Calculated properties

Task: estimate the r2SCAN result for MnRhPd (space group P4/nmm, #129).
Answer: net magnetic moment μ 0.00 μB per atom

Q: What does r2SCAN give for Hf3Zr (space group R3m, #160)?
A: The mean atomic volume is 22.7 Å³/atom.

Task: estimate the r²SCAN+U result for CoFeGaO4 (space group Imma, #74).
Answer: maximum local magnetic moment 4.01 μB, saturation magnetic polarisation Js 0.00 T and energy change from FM to the most stable non-FM ordering -1 meV per magnetic atom
Experimentally, CoFeGaO4 (spinel, Fd-3m) has a saturation moment per atom of 0.439 μB (quenched).

Q: What does r²SCAN+rVV10 give for Rb2CuHgCl6 (space group C2/c, #15)?
A: The formation enthalpy is -1.42 eV per atom.

Q: What does HSE06 give for CsPt2O3 (space group R-3m, #166)?
A: The computed direct band gap is 2.52 eV.

Task: estimate the r²SCAN with spin-orbit coupling result for Tl2AgGaF6 (space group Fm-3m, #225).
Answer: r2SCAN spin splitting at the valence band maximum 0.000 meV, r2SCAN Rashba coefficient αR at the valence band maximum 0.00 eV Å, CBM spin splitting (r2SCAN) 0.000 meV, αR (CBM, r2SCAN) 0.00 eV Å and valence-band-edge valley splitting calculated with r²SCAN 0.000 meV

Q: What does r2SCAN give for Zr2Cu (space group P63/mmc, #194)?
A: The ρ_calc is 7.06 g/cc, the decomposition energy (negative if stable) is 137 meV per atom, the E_coh per atom is 5.08 eV per atom and the electronic DOS g(EF) is 0.73 per eV per atom.

Q: What does r²SCANh give for copper(II) chromate (CuCrO4) (space group Cmcm, #63)?
A: The computed E_gap is 2.18 eV.

Q: What does HSE06 give for BaBe(PO4)F (space group Cc)?
A: The computed E_gap is 8.12 eV.

Task: estimate the r2SCAN result for Yb2Zr3O8 (space group C2/m, #12).
Answer: shear modulus 55 GPa and elastic modulus 144 GPa

Task: estimate the r²SCAN+U result for Fe8Si3O16 (space group Pm, #6).
Answer: formation enthalpy -2.07 eV per atom

Task: estimate the r2SCAN result for Mg2CoH5 (space group I4mm).
Answer: computed direct band gap 1.59 eV

Q: What does r²SCAN+rVV10 give for BiGeTaO6 (space group P312)?
A: The net magnetic moment μ is 0.00 μB per atom.

Q: What does HSEsol give for BaSrS2 (space group R-3m, #166)?
A: The computed E_gap is 3.04 eV.

Task: estimate the HSE06+D3 result for TlSbSe2 (space group P21/m).
Answer: formation enthalpy -0.36 eV per atom

Q: What does r2SCAN give for RbAs2F7 (space group C2/m, #12)?
A: The formation enthalpy is -2.44 eV per atom.

Task: estimate the r2SCAN result for KTl (space group R3m, #160).
Answer: net magnetic moment μ 0.07 μB per atom

Task: estimate the r2SCAN result for LiPdBe (space group P4mm).
Answer: ρ_calc 5.05 g/cc, E_coh per atom 3.51 eV per atom and electronic DOS g(EF) 0.32 per eV per atom

Q: What does r2SCAN give for CaRu3Si2 (space group P6/mmm, #191)?
A: The net magnetic moment μ is 0.00 μB per atom.

Q: What does r2SCAN give for Sr3BiMn3N3 (space group Fmmm, #69)?
A: The formation enthalpy is -0.67 eV per atom.

Task: estimate the r2SCAN result for NpPt15Al4 (space group P4/m, #83).
Answer: formation enthalpy -0.73 eV per atom

Q: What does PBEsol give for Cs3CoS3 (space group Cmcm, #63)?
A: The mean atomic volume is 36.4 Å³/atom.

Q: What does r²SCAN+rVV10 give for Tl2ZnBr4 (space group P21/m, #11)?
A: The net magnetic moment μ is 0.00 μB per atom.

Task: estimate the r²SCAN+U result for CoPO4·H2O (space group C2/c).
Answer: ρ_calc 3.29 g/cc and decomposition energy (negative if stable) 8 meV per atom